First-principles data

| compound | space group | method | computed E_gap [eV] |
|---|---|---|---|
| platinum arsenide (Pt₃As) | I4/mmm, tetragonal | LDA (VWN) | 0.0 |